CH$_{3}$C(CH$_{2}$)NCH* on NiSi(010) (Ni/Si termination, cell with b < a < c); rev-vdW-DF2; d$_{min}$(C–Si), adsorbate C to surface Si: 1.84 Å; d$_{min}$(C–Ni), adsorbate C to surface Ni: 2.13 Å; d$_{min}$(N–Si), adsorbate N to surface Si: 1.89 Å; maximum C-N bond length within the adsorbate: 1.43 Å; longest C–C bond in the adsorbed species: 1.49 Å
the aqueous cleavage of the Si-N bond of Si(NH2)3-NH2 (a cluster model of silicon nitride) by H3PO4, 6 further explicit waters, etchant at 1 mol/L, associative path; ωB97M-V/SMD//B3LYP-D4 (remark: this method missed its lab check; the change with temperature is unreliable; ωB97M-V's Si-N barriers are far below those from measured etch rates); largest free energy barrier at 80 °C measured from the reactants or any preceding minimum: 38.9 kJ/mol; log10 k (Eyring, per bond, k in s⁻¹, 80 °C, 1 M etchant): 7.1; largest free energy barrier at 160 °C measured from the reactants or any preceding minimum: 36.3 kJ/mol; log10 k (Eyring, per bond, k in s⁻¹, 160 °C, 1 M etchant): 8.6
amorphous multicomponent oxide with In, Ga and Zn cations in a mole ratio of 3:1:1, O atom (bonded to 2 In and 1 Ga; 2.83 Å from the defect) at an O vacancy (charge 0; the missing O was bonded to 1 In and 2 Ga; nearest metals In at 1.5 Å, Ga at 1.6 Å, Ga at 2.4 Å, Zn at 2.7 Å and In at 3.4 Å); HSE06 on r2SCAN geometries (remark: such values missed their lab check; a learned potential made the glass); ¹⁷O quadrupole coupling C_Q (eQV_zz/h): 4.58 MHz
cubic ordered Mg$_{0.75}$Cd$_{0.25}$Te [P$\bar{4}$3m, #215], substitutional Cu impurity at the Cd site, ordered alloy; G₀W₀@r2SCAN + r2SCAN+rVV10 relaxation energies (remark: spin-orbit coupling matters here, and is left out; less sure for a partly filled d or f shell; the host's gap may be too narrow; not converged with the cell's size; not checked against measurements); (−1/0) level relative to the valence band maximum: 1.14 eV
non-crystalline HfO$_{2}$ on top of a single MoS$_{2}$ monolayer, O atom (bonded to 3 Hf at 2.03 to 2.19 Å; 4.4 Å from the defect's centre; 6.6 Å into the amorphous HfO2 from the interface) at an O vacancy (charge +2; 5.1 Å into the amorphous HfO2 from the interface) in a stack; r2SCAN ΔSCF on HSE06+D3(BJ) geometries (remark: atoms' shifts narrowly missed their lab check; one small model of the interface; includes a wider rearrangement of the stack); O 1s CLS vs. mean BE inside defect-free a-HfO$_{2}$: 0.41 eV
gallium(III) arsenide, Cu-Te pair (Cu$_{\mathrm{Ga}}$–Te$_{\mathrm{As}}$), defect charge of -1; DFT (r2SCAN) (remark: such values missed their lab check; one k-point can split like atoms by about 0.3 eV); initial-state As 3d BE shift vs. the perfect crystal (avg. of 3 atoms, 3.0 Å from defect center): -0.70 eV
non-crystalline HfSiO$_{4}$, reaction Hf-O + HBr → Hf-Br + H-O of one molecule with one Hf-O bond, for one 2.11 Å bond chosen as representative, with 6 O around the Hf under attack and 1 Si plus 2 Hf around the leaving O, at 92° and 135° to the bond; PBE0-D3(BJ) on r2SCAN+rVV10 geometries (remark: a learned potential made the glass); computed supercell bandgap at the Γ point prior to insertion of the molecule: 6.57 eV; computed cell bandgap at the Γ point with the molecule adjacent, prior to reaction: 5.86 eV
polar orthorhombic (Pca21) HfO2 with La on 6.25% of the cation sites and compensating vacancies on 1.56% of the O sites, clamped to the polar phase's (111) plane at -1% biaxial strain, in its own lowest orientation, one quasi-random Hf30La2O63 cell; r2SCAN+rVV10 (remark: not checked against measurements); computed bandgap energy (counting any defect levels): 3.98 eV
orthorhombic molybdenum mononitride [Pnma, #62], one O atom captured by the N monovacancy; r2SCAN+rVV10 on rescaled r2SCAN geometries (remark: not checked against measurements; the lowest interstitial has a host atom off its site, which may take a high barrier to reach; in the undisturbed crystal it would dissolve less, bind to vacancies much more strongly and perhaps move faster); log10 of the vacancy concentration per host atom required to trap 50% of the O at 100 °C: -61.2; log10 of the vacancy concentration per host atom required to trap 50% of the O at 400 °C: -33.9; log10 of the vacancy concentration per host atom required to trap 50% of the O at 800 °C: -21.2
the gas-phase insertion MoOCl4 + SiHCl → MoO(SiHCl2)Cl3; ωB97X-D3(BJ); r(Mo···Cl) in the product (cleaved bond): 3.87 Å; Mayer bond order of the broken Mo-Cl bond in the product: 0.03; newly formed Mo–Si bond distance in the product: 2.55 Å; Mayer bond order (MBO) of the newly formed Mo–Si bond in the product: 0.83; newly formed Si–Cl bond distance in the product: 2.04 Å; Mayer bond order (MBO) of the newly formed Si–Cl bond in the product: 1.19
cubic diamond (carbon), substitutional Na dopant, charge -1, spin 1, about C2v symmetry, nucleus: C with 3 C at 1.47 Å and 1 Na at 1.93 Å, 3.09 Å from the atom with the most spin, mean of 2 alike; r2SCAN on HSE06 geometries (remark: in a test radical the isotropic part was over 25% off the all-electron value); A$_{iso}$(¹³C): 12.6 MHz; dipolar part of the ¹³C hyperfine interaction, (A∥ − A$_{iso}$)/2: 7.87 MHz
gaseous SePh2, name: diphenylselenium; binary-encounter-Bethe (BEB) theory on G0W0 levels//ωB97X-D3(BJ) (remark: not checked against measurements); total ionisation cross section σ$_{ion}$ for 50 eV electrons: 31.5 Å²; total ionisation cross section σ$_{ion}$ for 70 eV electrons: 32.7 Å²; total ionisation cross section σ$_{ion}$ for 100 eV electrons: 31.3 Å²; total ionisation cross section σ$_{ion}$ for 200 eV electrons: 24.3 Å²; total ionisation cross section σ$_{ion}$ for 500 eV electrons: 14.0 Å²; total ionisation cross section σ$_{ion}$ for 1000 eV electrons: 8.45 Å²
β-silicon carbide, substitutional Li impurity at the Si site, defect conc. 1E20/cm3, q = -1, 2 unpaired e⁻, excl. free-carrier scattering; PBEsol (partly with r2SCAN force constants) + T-matrix and Boltzmann transport (remark: the same calculation in r2SCAN missed its lab check on dopants that give free carriers; leaves out scattering by the defect's spin or reorientation; rough, as its electronic state depends on the k-points; sensitive to a small gap between the defect's levels); mean phonon-defect scattering rate at 2 THz (mass perturbation only): 0.041 ns⁻¹; mean phonon-defect scattering rate at 3 THz (mass perturbation only): 0.21 ns⁻¹; mean phonon-defect scattering rate at 4 THz (mass perturbation only): 0.67 ns⁻¹; mean phonon-defect scattering rate at 6 THz (mass perturbation only): 3.5 ns⁻¹; mean phonon-defect scattering rate at 8 THz (mass perturbation only): 14 ns⁻¹; mean phonon-defect scattering rate at 12 THz (mass perturbation only): 84 ns⁻¹
(101) face of alpha-cristobalite SiO$_{2}$ carrying 4.9 hydroxyls per square nanometre as single silanols, O atom (in CHMnO2; bonded to C; accepting an H bond from O) of the adsorbed product of the step O-Mn(EtCp)* + HCOOH → O-Mn(O2CH)* + EtCpH (earlier: Mn(EtCp)2 binds at O-H and loses EtCp as EtCpH), at a coverage of 0.61/nm²; r2SCAN ΔSCF on r2SCAN+rVV10 geometries (remark: not checked against measurements; the product may have lower forms); O 1s binding energy shift relative to O bonded to C in gas-phase HCOOH: -1.13 eV; O 1s CLS in the initial-state approximation, relative to O bonded to C in isolated HCOOH molecules: 0.15 eV; screening contribution to the O 1s binding energy shift with respect to O bound to C in gaseous HCOOH: -1.28 eV
Si0.5Ge0.5(100), with OH on each dimer's Si and H on its Ge, on alternate sides of the row, etch step (*GeH)(*Si)2Si(OH) + HCl(g) → (*Si)2SiCl(OH) + *GeH2 (HCl breaking the Si-Ge dimer bond), at a site where one Si atom starts bonded to O at 1.66, Si at 2.35, Si at 2.37, Ge at 2.47 Å, 1.22 nm² cell; r2SCAN+rVV10 (remark: one random arrangement of the alloy); zero-point energy change upon adsorption prior to reaction: 0.05 eV; ZPE(product) − ZPE(separated reactants): 0.07 eV
an O vacancy in amorphous In-Ga-Zn oxide (In:Ga:Zn = 5:1:3), 168-atom sample no. 2, Fermi level at the conduction band minimum, against ½O2; DFT (r2SCAN) (remark: a learned potential made the glass; not checked against measurements); E$_{f}$ at the most stable site (q = +2): 1.16 eV
the reaction Al(N(CH3)2)Cl* → AlCl* + N(CH3)2* on Al/Ru-terminated RuAl(110); optB88-vdW//rev-vdW-DF2 (remark: the same calculation in rev-vdW-DF2 missed its lab check); forward barrier E$_{a}$,fwd, referenced to the adsorbed reactant: 0.51 eV
aluminum nitride, Mg-Mg pair (Mg$_{\mathrm{Al}}$–Mg$_{\mathrm{Al}}$), energetically preferred configuration in each charge state; DD-r2SCAN (remark: not checked against measurements); V$_{rel}$ (q = -1, E$_{F}$ = VBM): 9.9 Å^3; charge-state -1 relaxation volume, Fermi level pinned to the conduction band edge: 2.9 Å^3; formation energy shift per percent of tensile biaxial (001) strain, q = -1, at E$_{F}$ = E$_{V}$: -390 meV/%; dE_f/dε for uniaxial stress ∥ [100] (ε > 0 in tension, q = -1, E$_{F}$ = E$_{VBM}$, min. over orientations): -143 meV/%; strain coefficient of the formation energy (tension positive) for uniaxial loading along [100] with free lateral relaxation, most positive over orientations, charge -1, Fermi level at E$_{V}$: -137 meV/%
monoclinic hafnium dioxide [P2$_{1}$/c, #14], substitutional Se impurity at the O site, charge +3, spin 1/2, on the O site with 3 Hf at a mean 2.08 Å, about C1 symmetry, nucleus: O with 4 Hf at 2.11 to 2.27 Å, 2.89 Å from the atom with the most spin; hybrid DFT (HSE06) (remark: this charge is never the stable one); site-projected net spin of p character (PAW sphere): 0.014 electrons
reaction H2* + Cl* → HCl* + H* on Si-terminated Mo3Si(110) precovered with 8.9 Cl per nm², 1.35 nm² surface supercell; harmonic transition-state theory on RPBE//rev-vdW-DF2 (remark: the layer rearranges into a higher form than its reference, and a lower one may exist; the barrier may be too low, as DFT didn't follow the whole path); log10 of the forward rate constant in s⁻¹ at 200 °C, per site at unit coverages: -2.9; log10 of the forward rate constant in s⁻¹ at 300 °C, per site at unit coverages: -0.8; log10 of the forward rate constant in s⁻¹ at 400 °C, per site at unit coverages: 0.7; lg(k$_{rev}$/s⁻¹) at 300 °C, site-normalised, unit coverages: -8.5
(Sc, Mo) co-doped monoclinic HfO$_{2}$ (P21/c) with 6.25% Sc and 3.12% Mo on the cation sites, no applied stress, one SQS realization with cell contents Hf$_{29}$Sc$_{2}$MoO$_{64}$; DFT-LDA; mean strain-clamped static permittivity, electronic plus ionic: 18.2; lowest principal low-frequency permittivity at constant strain, electronic plus ionic: 14.7; intermediate principal clamped static permittivity ε^S: 18.9; largest principal static ε$_{r}$ at constant strain: 21.1
tetragonal stannous oxide [P4/nmm, #129], litharge structure, in tension along [001], other stresses relaxed; r2SCAN+rVV10; transverse strain ε_[100] under an applied tensile strain of 13.8%: -0.7 %; transverse strain ε_[100] under an applied tensile strain of 15%: -0.7 %; transverse strain ε_[100] under an applied tensile strain of 17.5%: -0.8 %; transverse strain ε_[100] under an applied tensile strain of 20%: -0.9 %
α-aluminium oxide, Ga-Si pair (Ga$_{\mathrm{Al}}$–Si$_{\mathrm{Al}}$), charge 0, spin 1/2, about C3 symmetry, nucleus: Al with 6 O at 1.83 to 2.00 Å, 3.77 Å from the atom with the most spin, mean of 3 alike; r2SCAN on HSE06 geometries (remark: this charge is never the stable one; the isotropic part lacks core polarization); isotropic ²⁷Al HFCC: 7.38 MHz; ²⁷Al dipolar hyperfine coupling b (A$_{∥}$ = a$_{iso}$ + 2b): 0.33 MHz
fluorite calcium fluoride, substitutional Y impurity at the Ca site, N↑ − N↓ equivalent to 1 μB at q = 0 and 0 μB at q = -1, higher-lying local minimum at q = 0; DD-r2SCAN (remark: one charge is never the lowest (negative U); a lower electronic state was found; such values missed their lab check); 0 K emission peak width (FWHM) for capture of a VBM hole by the -1 charge state: 0.59 eV
aqueous conversion of [Zn(C6H15NO3)(H2O)2]²⁺ (distorted octahedral, singlet, ligand bound by 3 alcohol OH and 1 amine N, protonated at coordinated alcohol O ×3) to [Zn(C6H15NO3)(H2O)]²⁺ (trigonal bipyramidal, singlet, ligand bound by 3 alcohol OH and 1 amine N, protonated at coordinated alcohol O ×3), balanced by liquid water; ligand, in any protonation state: triethanolamine; PBE0-D3(BJ)/SMD//B3LYP-D4 with no outer waters (remark: not checked against measurements); standard Gibbs energy difference (products − reactants) at 25 °C: 1.6 kJ/mol
gallium(III) nitride, B-In pair (B$_{\mathrm{Ga}}$–In$_{\mathrm{Ga}}$), defect charge +1, C1 point symmetry; HSE06 at r2SCAN's lattice; interatomic distance d_B–N from the defect B, averaged over 3 adjacent N atoms: 1.522 Å
wurtzite ZnO [P63mc], N on O's site next to Na on Zn's site, charge -1, spin 1/2, about C3v symmetry, nucleus: Zn with 1 N at 1.93 Å and 3 O at 1.98 to 2.01 Å, 1.93 Å from the atom with the most spin, mean of 3 alike; r2SCAN on HSE06 geometries; quadrupole coupling constant of ⁶⁷Zn: -16.6 MHz; net spin within the atom's Voronoi cell: 0.013 electrons
amorphous In-Ga oxide (In:Ga = 2:1), O atom (neighbours Ga at 1.82 Å (which has 4 O), In at 2.04 Å (5 O), In at 2.19 Å (6 O)), defect-free, quenched sample 4; LAK ΔSCF on r2SCAN geometries (remark: not checked against measurements; a learned potential made the glass); O 1s core-level shift (CLS) from the mean O binding energy in the pristine film: -0.37 eV
In vacancy near the interface of HfO$_{2}$ on In-terminated InAs(001), 3.5 Å into the InAs from interface 2, the lower cation-terminated (001) face of InAs against HfO2, at a site bonded to 4 As; HISS (remark: one site in one model; a nearby site is lower; a lower state of another sort isn't counted; not converged with the cell's size; the same calculation in HSE06 missed its lab check); defect effective U parameter centered on charge state -2: -0.29 eV
Y on Hf's site in a stack of amorphous HfO2 between TiN(001) electrodes, 2.4 Å from the electrode's outer plane at interface 1, at a site bonded to 1 N + 5 O, 8.6×10¹³ per cm²; LAK (remark: one site in one model; not checked against measurements); ΔH$_{f}$ at the metal electrode's Fermi level, hcp Y and hcp Hf references: -0.73 eV
CHCHCC on Al/Cu-terminated η2-CuAl(001) (axis setting b < c < a); rev-vdW-DF2 (remark: this method missed its lab check); formation energy relative to CH$_{4}$(g) and H$_{2}$(g): 6.09 eV
SiH$_{2}$Cl$_{2}$* → SiH$_{2}$Cl* + Cl* elementary reaction on Si-terminated IrSi ((011) facet, axes b < a < c) with an F precoverage of 5.1 per nm², 1.57 nm² surface supercell; harmonic transition-state theory on r2SCAN+rVV10//rev-vdW-DF2 (remark: the same calculation in rev-vdW-DF2 missed its lab check on clean surfaces' barriers; any barrier to entering the layer is left out; only an estimate, as no saddle converged); common logarithm of the reaction probability per surface collision from the gas phase at 300 °C, layer blocking not included: -4.4